Computed values

Crystal	Space group	System	Theory	Remark	Minimum Ti–N distance at maximum stress among atoms that are neighbors in the unstrained crystal [Å]	Maximum Ti–N bond length at peak stress (bonds as defined in the unstrained crystal) [Å]
cubic TiN	Fm-3m, No. 225	in compression along [100], other stresses relaxed	r²SCAN	past the first instability in r2SCAN	1.48	2.42